First-principles data

HgSiI2 (Pmma), (101)-oriented surface / r2SCAN+rVV10 / surface formation energy 0.12 J/m²
copper metavanadate (C2/c) / r2SCAN+U / E_f -1.94 eV atom⁻¹
Si29Te (I-4) / r2SCAN / average volume per atom 20.5 Å³ per atom
In2ZnSiN4 (Pna21), (010)-oriented surface / the study of adsorption in HSE06+D4 (starting from r2SCAN's structures) / HSE06-D4 E_ad of O 2.00 eV / HSE06-D4 E_ad of S -0.67 eV / E_ads(O) − E_ads(S) (HSE06+D4) 2.67 eV
IrSbS (Pca21) / r2SCAN / E_f -0.58 eV atom⁻¹
Fe3CoAl4 (P4/mmm) / r2SCAN / E_f -0.30 eV atom⁻¹
BeZnSe2 (Pmc21), (110)-oriented surface / r2SCAN / surface formation energy 0.38 J/m²
KCuSc2S4 (R3m) / r2SCAN+rVV10 / B_0 70 GPa
GaCu3Ca4 (Pm), (10-1)-oriented surface / r2SCAN / surface formation energy 0.68 J/m²
YRbSeS (R3m), (10-17)-oriented surface / r2SCAN+rVV10 / surface formation energy 0.55 J/m²
Ti2ScGeN2 (P63/mmc), (10-12)-oriented surface / r2SCAN / E_vac − E_F 3.41 eV
NaGaTe2 (I4/mcm) / HSE06 / E_f -0.70 eV atom⁻¹